Calculated properties

Crystal  Case  Functional  Remark  Mean absolute ¹⁷O quadrupolar coupling constant C_Q over all sites [MHz]  Average absolute ¹⁷O NQCC (C_Q) across the 66 sites bonded to 3 metal cations [MHz]  Average absolute ¹⁷O NQCC (C_Q) across the 35 sites bonded to 4 metal cations [MHz]
amorphous InGaZnO_x (In/Ga/Zn molar ratio 2/3/1)  102 O atoms, defect-free, quenched sample 1  DFT (r2SCAN)  such values missed their lab check; a learned potential made the glass  4.24  4.95  2.88